DFT (r2SCAN) gives an O atom (bonded to 1 In and 3 Zn; 3.84 Å from the defect) at an O vacancy (charge +2; the missing O was bonded to 1 In and 3 Zn; nearest metals Zn at 2.1 Å, In at 2.2 Å, Zn at 2.3 Å, Zn at 2.4 Å and In at 3.4 Å) in In-Zn-O in the amorphous phase (In:Zn at. ratio 1:3) (remark: not checked against measurements; a learned potential made the glass; includes a lasting rearrangement of the glass; without the cell's charged background, about 0.2 eV higher per unit of positive charge; with the core hole its sign may differ) an O 1s binding energy shift without final-state effects, relative to the O average in the defect-free film of 0.04 eV and an initial-state oxygen 1s core-electron binding energy minus that of the same atom without the defect of 0.26 eV.
DFT (r2SCAN) predicts that an O atom (bonded to 3 In and 1 Zn; 3.68 Å from the defect) at an O vacancy holding one H (charge +1; as H on metal; the missing O was bonded to 2 In, 1 Ga and 1 Zn; nearest metals Ga at 2.0 Å, Zn at 2.2 Å, In at 2.4 Å, In at 2.6 Å and In at 2.8 Å) in amorphous In-Ga-Zn-O (In:Ga:Zn = 4:1:1) (remark: not checked against measurements; a learned potential made the glass; without the cell's charged background, about 0.2 eV higher per unit of positive charge; with the core hole its sign may differ) has an O 1s binding energy shift without final-state effects, relative to the O average in the defect-free film of 0.22 eV and an initial-state oxygen 1s core-electron binding energy minus that of the same atom without the defect of 0.10 eV.
DFT (r2SCAN) predicts that an O atom (bonded to 1 Ga and 3 Zn; 3.21 Å from the defect) at an O vacancy (charge 0; the missing O was bonded to 2 In, 1 Ga and 1 Zn; nearest metals Ga at 1.5 Å, Zn at 1.8 Å, In at 2.0 Å, In at 2.5 Å and Zn at 3.3 Å) in InGaZnO4 (amorphous, quench rate = 3 K/ps) (remark: not checked against measurements; a learned potential made the glass; with the core hole its sign may differ) has an O 1s binding energy shift without final-state effects, relative to the O average in the defect-free film of 0.16 eV and an initial-state oxygen 1s core-electron binding energy minus that of the same atom without the defect of -0.02 eV.
DFT (r2SCAN) gives an O atom (bonded to 4 In; 3.33 Å from the defect) at interstitial H (charge -1; as H on metal; nearest metals In at 1.7 Å, In at 2.0 Å, In at 3.0 Å, In at 3.1 Å and In at 3.1 Å) in amorphous form of In2O3 (remark: not checked against measurements; a learned potential made the glass; usually not the lowest form at this charge; includes a lasting rearrangement of the glass; without the cell's charged background, about 0.2 eV higher per unit of positive charge; with the core hole its sign may differ) an O 1s binding energy shift without final-state effects, relative to the O average in the defect-free film of -0.11 eV and an initial-state oxygen 1s core-electron binding energy minus that of the same atom without the defect of 0.09 eV.
DFT (r2SCAN) predicts that an O atom (bonded to 3 In and 1 Zn; 2.68 Å from the defect) at an O vacancy (charge +2; the missing O was bonded to 4 In; nearest metals In at 2.1 Å, In at 2.2 Å, In at 2.4 Å, In at 2.8 Å and Zn at 3.0 Å) in amorphous In-Zn oxide (In:Zn = 1:2) (remark: not checked against measurements; a learned potential made the glass; includes a lasting rearrangement of the glass; without the cell's charged background, about 0.2 eV higher per unit of positive charge; with the core hole its sign may differ) has an O 1s binding energy shift without final-state effects, relative to the O average in the defect-free film of 0.12 eV and an initial-state oxygen 1s core-electron binding energy minus that of the same atom without the defect of -0.07 eV.
DFT (r2SCAN) predicts that an O atom (bonded to 3 In and 1 Ga; 3.50 Å from the defect) at interstitial H (charge +1; as a hydroxyl; nearest metals In at 2.8 Å, Ga at 2.9 Å, In at 2.9 Å, In at 3.1 Å and In at 3.1 Å) in In-Ga-O in the amorphous phase (In:Ga at. ratio 3:1) (remark: not checked against measurements; a learned potential made the glass; includes a lasting rearrangement of the glass; without the cell's charged background, about 0.2 eV higher per unit of positive charge; with the core hole its sign may differ) has an O 1s binding energy shift without final-state effects, relative to the O average in the defect-free film of 0.33 eV and an initial-state oxygen 1s core-electron binding energy minus that of the same atom without the defect of 0.04 eV.
DFT (r2SCAN) gives an O atom (bonded to 3 Ga; 2.62 Å from the defect) at interstitial H (charge -1; as H on metal; nearest metals Ga at 1.6 Å, Ga at 2.4 Å, Ga at 2.6 Å, Ga at 2.9 Å and Ga at 2.9 Å) in amorphous form of Ga2O3 (remark: not checked against measurements; a learned potential made the glass; the structure isn't a minimum in HSE06; usually not the lowest form at this charge; without the cell's charged background, about 0.2 eV higher per unit of positive charge; with the core hole its sign may differ) an O 1s binding energy shift without final-state effects, relative to the O average in the defect-free film of 0.07 eV and an initial-state oxygen 1s core-electron binding energy minus that of the same atom without the defect of -0.23 eV.
DFT (r2SCAN) gives an O atom (of a hydroxyl; neighbours Zn at 2.02 Å (which has 3 O), Zn at 2.06 Å (5 O), In at 2.29 Å (5 O); H at 0.978 Å; 0.98 Å from the defect) at interstitial H (charge -1; as a hydroxyl; nearest metals Zn at 2.3 Å, Zn at 2.3 Å, Zn at 2.5 Å, In at 2.7 Å and In at 3.1 Å) in amorphous In-Ga-Zn-O (In:Ga:Zn = 4:2:3) (remark: not checked against measurements; a learned potential made the glass; it may ionize in a larger cell; metals trap two of the electrons, and in HSE06 such forms are almost never as stable as charge +1; without the cell's charged background, about 0.2 eV higher per unit of positive charge; with the core hole its sign may differ) an O 1s binding energy shift without final-state effects, relative to the O average in the defect-free film of 0.84 eV and an initial-state oxygen 1s core-electron binding energy minus that of the same atom without the defect of 1.38 eV.
DFT (r2SCAN) gives an O atom (bonded to 2 Ga and 1 Zn; 2.72 Å from the defect) at an O vacancy holding two H (charge +2; as one H on metal and a hydroxyl; the missing O was bonded to 2 Ga and 1 Zn; nearest metals Ga at 1.7 Å, Zn at 1.9 Å, Ga at 2.5 Å, Ga at 3.1 Å and In at 3.5 Å) in amorphous In-Ga-Zn-O (In:Ga:Zn = 1:3:2) (remark: not checked against measurements; a learned potential made the glass; without the cell's charged background, about 0.2 eV higher per unit of positive charge; with the core hole its sign may differ) an O 1s binding energy shift without final-state effects, relative to the O average in the defect-free film of 0.22 eV and an initial-state oxygen 1s core-electron binding energy minus that of the same atom without the defect of 0.31 eV.
DFT (r2SCAN) gives an O atom (bonded to 1 In, 1 Ga and 2 Zn; 2.59 Å from the defect) at an O vacancy holding one H (charge -1; as H on metal; the missing O was bonded to 1 In, 1 Ga and 1 Zn; nearest metals In at 1.7 Å, In at 2.0 Å, In at 2.3 Å, Zn at 2.3 Å and Zn at 3.7 Å) in amorphous In-Ga-Zn-O (In:Ga:Zn = 5:1:6) (remark: not checked against measurements; a learned potential made the glass; the structure isn't a minimum in HSE06; metals trap two of the electrons, and in HSE06 such forms are almost never as stable as charge +1; without the cell's charged background, about 0.2 eV higher per unit of positive charge; with the core hole its sign may differ) an O 1s binding energy shift without final-state effects, relative to the O average in the defect-free film of 0.32 eV and an initial-state oxygen 1s core-electron binding energy minus that of the same atom without the defect of 0.08 eV.
DFT (r2SCAN) gives an O atom (bonded to 3 In and 1 Ga; 3.28 Å from the defect) at an O vacancy (charge 0; the missing O was bonded to 3 In; nearest metals In at 1.8 Å, In at 1.8 Å, In at 3.0 Å, In at 3.2 Å and In at 3.5 Å) in amorphous In-Ga-Zn-O (In:Ga:Zn = 10:1:1) (remark: not checked against measurements; a learned potential made the glass; with the core hole its sign may differ) an O 1s binding energy shift without final-state effects, relative to the O average in the defect-free film of 0.25 eV and an initial-state oxygen 1s core-electron binding energy minus that of the same atom without the defect of -0.06 eV.
DFT (r2SCAN) gives an O atom (bonded to 2 In and 2 Zn; to 2 In and 1 Zn without the defect; 3.75 Å from the defect) at interstitial H (charge -1; as a hydroxyl; nearest metals Zn at 2.6 Å, In at 2.7 Å, In at 2.8 Å, Zn at 2.9 Å and In at 3.1 Å) in In-Zn-O in the amorphous phase (In:Zn at. ratio 2:1) (remark: not checked against measurements; a learned potential made the glass; it may ionize in a larger cell; metals trap two of the electrons, and in HSE06 such forms are almost never as stable as charge +1; without the cell's charged background, about 0.2 eV higher per unit of positive charge; with the core hole its sign may differ) an O 1s binding energy shift without final-state effects, relative to the O average in the defect-free film of -0.35 eV and an initial-state oxygen 1s core-electron binding energy minus that of the same atom without the defect of 0.10 eV.
DFT (r2SCAN) predicts that an O atom (bonded to 1 In and 3 Zn; 2.91 Å from the defect) at interstitial H (charge +1; as a hydroxyl; nearest metals Ga at 2.5 Å, Zn at 2.5 Å, Zn at 2.5 Å, Zn at 2.6 Å and Zn at 2.9 Å) in amorphous In-Ga-Zn-O (In:Ga:Zn = 1:1:4) (remark: not checked against measurements; a learned potential made the glass; without the cell's charged background, about 0.2 eV higher per unit of positive charge; with the core hole its sign may differ) has an O 1s binding energy shift without final-state effects, relative to the O average in the defect-free film of 0.26 eV and an initial-state oxygen 1s core-electron binding energy minus that of the same atom without the defect of 0.20 eV.
DFT (r2SCAN) predicts that an O atom (bonded to 1 Ga and 2 Zn; 2.84 Å from the defect) at an O vacancy holding two H (charge 0; as two H on metals; the missing O was bonded to 2 Ga and 1 Zn; nearest metals Ga at 1.8 Å, Zn at 2.0 Å, Zn at 2.5 Å, Zn at 2.6 Å and Zn at 3.5 Å) in amorphous Ga-Zn oxide (Ga:Zn = 1:2) (remark: not checked against measurements; a learned potential made the glass; includes a lasting rearrangement of the glass; with the core hole its sign may differ) has an O 1s binding energy shift without final-state effects, relative to the O average in the defect-free film of -0.26 eV and an initial-state oxygen 1s core-electron binding energy minus that of the same atom without the defect of -0.18 eV.
DFT (r2SCAN) gives an O atom (bonded to 2 In and 1 Zn; to 1 In and 2 Zn without the defect; 2.71 Å from the defect) at an O vacancy holding two H (charge 0; as two H on metals; the missing O was bonded to 3 In and 1 Zn; nearest metals In at 2.0 Å, In at 2.5 Å, Zn at 2.5 Å, In at 2.7 Å and In at 2.8 Å) in amorphous In-Ga-Zn-O (In:Ga:Zn = 5:1:3) (remark: not checked against measurements; a learned potential made the glass; includes a lasting rearrangement of the glass; with the core hole its sign may differ) an O 1s binding energy shift without final-state effects, relative to the O average in the defect-free film of -0.20 eV and an initial-state oxygen 1s core-electron binding energy minus that of the same atom without the defect of 0.14 eV.
DFT (r2SCAN) predicts that an O atom (bonded to 2 In and 2 Zn; 2.88 Å from the defect) at interstitial H (charge +1; as a hydroxyl; nearest metals Zn at 2.4 Å, Zn at 2.6 Å, Zn at 2.9 Å, In at 2.9 Å and In at 3.4 Å) in amorphous In-Ga-Zn-O (In:Ga:Zn = 1:1:2) (remark: not checked against measurements; a learned potential made the glass; without the cell's charged background, about 0.2 eV higher per unit of positive charge; with the core hole its sign may differ) has an O 1s binding energy shift without final-state effects, relative to the O average in the defect-free film of 0.81 eV and an initial-state oxygen 1s core-electron binding energy minus that of the same atom without the defect of 0.31 eV.
DFT (r2SCAN) predicts that an O atom (bonded to 3 Ga; 3.16 Å from the defect) (the higher in shift of 2 such) at interstitial H (charge +1; as a hydroxyl; nearest metals Ga at 2.5 Å, Ga at 2.5 Å, Zn at 2.6 Å, Zn at 2.9 Å and Ga at 3.1 Å) in Ga-Zn-O in the amorphous phase (Ga:Zn at. ratio 5:1) (remark: not checked against measurements; a learned potential made the glass; without the cell's charged background, about 0.2 eV higher per unit of positive charge; with the core hole its sign may differ) has an O 1s binding energy shift without final-state effects, relative to the O average in the defect-free film of 0.27 eV and an initial-state oxygen 1s core-electron binding energy minus that of the same atom without the defect of 0.23 eV.
DFT (r2SCAN) predicts that an O atom (bonded to 2 In and 1 Ga; 3.23 Å from the defect) at an O vacancy (charge +2; the missing O was bonded to 1 In and 2 Ga; nearest metals Ga at 2.2 Å, In at 2.3 Å, Ga at 2.4 Å, Ga at 3.4 Å and Zn at 3.5 Å) in amorphous In-Ga-Zn-O (In:Ga:Zn = 2:3:1) (remark: not checked against measurements; a learned potential made the glass; without the cell's charged background, about 0.2 eV higher per unit of positive charge; with the core hole its sign may differ) has an O 1s binding energy shift without final-state effects, relative to the O average in the defect-free film of 0.24 eV and an initial-state oxygen 1s core-electron binding energy minus that of the same atom without the defect of 0.24 eV.
DFT (r2SCAN) gives an O atom (bonded to 1 Ga and 3 Zn; to 1 Ga and 2 Zn without the defect; 3.30 Å from the defect) at interstitial H (charge +1; as a hydroxyl; nearest metals Ga at 2.4 Å, Ga at 2.4 Å, Ga at 2.9 Å, Ga at 3.1 Å and Ga at 3.7 Å) in Ga-Zn-O in the amorphous phase (Ga:Zn at. ratio 1:1) (remark: not checked against measurements; a learned potential made the glass; without the cell's charged background, about 0.2 eV higher per unit of positive charge; with the core hole its sign may differ) an O 1s binding energy shift without final-state effects, relative to the O average in the defect-free film of -0.10 eV and an initial-state oxygen 1s core-electron binding energy minus that of the same atom without the defect of 0.32 eV.
DFT (r2SCAN) predicts that an O atom (bonded to 1 In and 3 Zn; 3.35 Å from the defect) at an O vacancy (charge +2; the missing O was bonded to 3 In and 1 Zn; nearest metals Zn at 1.9 Å, In at 1.9 Å, In at 2.6 Å, In at 2.9 Å and In at 3.0 Å) in amorphous In-Ga-Zn-O (In:Ga:Zn = 3:1:2) (remark: not checked against measurements; a learned potential made the glass; without the cell's charged background, about 0.2 eV higher per unit of positive charge; with the core hole its sign may differ) has an O 1s binding energy shift without final-state effects, relative to the O average in the defect-free film of -0.22 eV and an initial-state oxygen 1s core-electron binding energy minus that of the same atom without the defect of -0.45 eV.
DFT (r2SCAN) predicts that an O atom (bonded to 3 Ga; 2.82 Å from the defect) at interstitial H (charge -1; as a hydroxyl; nearest metals Ga at 2.4 Å, Ga at 2.4 Å, Ga at 2.6 Å, In at 2.9 Å and In at 3.1 Å) in In-Ga-O in the amorphous phase (In:Ga at. ratio 1:1) (remark: not checked against measurements; a learned potential made the glass; it may ionize in a larger cell; metals trap two of the electrons, and in HSE06 such forms are almost never as stable as charge +1; includes a lasting rearrangement of the glass; without the cell's charged background, about 0.2 eV higher per unit of positive charge; with the core hole its sign may differ) has an O 1s binding energy shift without final-state effects, relative to the O average in the defect-free film of -0.06 eV and an initial-state oxygen 1s core-electron binding energy minus that of the same atom without the defect of -0.42 eV.
DFT (r2SCAN) predicts that an O atom (bonded to 1 In and 3 Zn; 2.73 Å from the defect) at an O vacancy holding one H (charge -1; as H on metal; the missing O was bonded to 1 Ga and 3 Zn; nearest metals Zn at 1.4 Å, Zn at 1.4 Å, Zn at 1.6 Å, Zn at 3.4 Å and Zn at 3.4 Å) in amorphous In-Ga-Zn-O (In:Ga:Zn = 1:3:6) (remark: not checked against measurements; a learned potential made the glass; metals trap two of the electrons, and in HSE06 such forms are almost never as stable as charge +1; without the cell's charged background, about 0.2 eV higher per unit of positive charge; with the core hole its sign may differ) has an O 1s binding energy shift without final-state effects, relative to the O average in the defect-free film of -0.16 eV and an initial-state oxygen 1s core-electron binding energy minus that of the same atom without the defect of 0.10 eV.
DFT (r2SCAN) gives an O atom (bonded to 2 In, 1 Ga and 1 Zn; 2.82 Å from the defect) at an O vacancy holding one H (charge +1; as H on metal; the missing O was bonded to 1 In, 2 Ga and 1 Zn; nearest metals Ga at 1.8 Å, In at 2.0 Å, Ga at 2.5 Å, Zn at 2.6 Å and Ga at 3.7 Å) in amorphous In-Ga-Zn-O (In:Ga:Zn = 1:2:1) (remark: not checked against measurements; a learned potential made the glass; without the cell's charged background, about 0.2 eV higher per unit of positive charge; with the core hole its sign may differ) an O 1s binding energy shift without final-state effects, relative to the O average in the defect-free film of 0.48 eV and an initial-state oxygen 1s core-electron binding energy minus that of the same atom without the defect of 0.25 eV.
DFT (r2SCAN) predicts that an O atom (bonded to 1 In and 3 Zn; 3.73 Å from the defect) at an O vacancy holding two H (charge +2; as one H on metal and a hydroxyl; the missing O was bonded to 2 In and 2 Zn; nearest metals In at 2.2 Å, In at 2.6 Å, Zn at 2.7 Å, Zn at 3.0 Å and In at 3.8 Å) in amorphous In-Ga-Zn-O (In:Ga:Zn = 2:1:2) (remark: not checked against measurements; a learned potential made the glass; the structure isn't a minimum in HSE06; without the cell's charged background, about 0.2 eV higher per unit of positive charge; with the core hole its sign may differ) has an O 1s binding energy shift without final-state effects, relative to the O average in the defect-free film of 0.11 eV and an initial-state oxygen 1s core-electron binding energy minus that of the same atom without the defect of 0.29 eV.
DFT (r2SCAN) predicts that an O atom (bonded to 2 Ga and 1 Zn; to 2 Ga and 2 Zn without the defect; 2.71 Å from the defect) at an O vacancy holding two H (charge 0; as two H on metals; the missing O was bonded to 2 Ga and 1 Zn; nearest metals Ga at 1.7 Å, Zn at 1.9 Å, Ga at 2.9 Å, Zn at 3.4 Å and Zn at 3.6 Å) in Ga-Zn-O in the amorphous phase (Ga:Zn at. ratio 1:5) (remark: not checked against measurements; a learned potential made the glass; includes a lasting rearrangement of the glass; with the core hole its sign may differ) has an O 1s binding energy shift without final-state effects, relative to the O average in the defect-free film of 0.49 eV and an initial-state oxygen 1s core-electron binding energy minus that of the same atom without the defect of -0.65 eV.